Calculated properties

At the HSE06-D3(BJ) on r²SCAN+rVV10 geometries level, one O2 molecule on free-standing graphene with a divacancy (remark: r2SCAN+rVV10 missed its lab check on the few such cases measured; bonds of the sheet break open; one such state, which may not be the lowest) shows an energy relative to the free gas, dissociated and chemisorbed of -8.45 eV.
At the r²SCAN+rVV10 level, one He atom on unsupported pristine monolayer MoSe2 in the 1H phase (remark: r2SCAN+rVV10 missed its lab check on the few such cases measured) shows an E_TS − E_sheet − E_gas for permeation of 4.59 eV, a physisorption binding energy E_b (negative for a bound state) of -0.009 eV, an intrapore well energy relative to the isolated guest of 4.27 eV, an energy difference between the permeation transition state and the physisorbed state of 4.60 eV and an E(highest point of passage) − E(well inside the opening) of 0.33 eV.
According to rev-vdW-DF2 on r²SCAN+rVV10 geometries, h-BN monolayer (free-standing) with a divacancy, plus one He atom (remark: r2SCAN+rVV10 missed its lab check on the few such cases measured; partly strain, at r2SCAN+rVV10's lattice constant) has an E_TS − E_sheet − E_gas for permeation of 2.10 eV and an energy difference between the permeation transition state and the physisorbed state of 2.12 eV.
According to RPBE-D3(0) on r²SCAN+rVV10 geometries, one H2 molecule on free-standing pristine monolayer 1H-WS2 (remark: r2SCAN+rVV10 missed its lab check on the few such cases measured; the gas bonds to the opening on its way, and may stay there; the molecule splits and forms again on the way; partly strain, at r2SCAN+rVV10's lattice constant) has an E_TS − E_sheet − E_gas for permeation of 5.28 eV.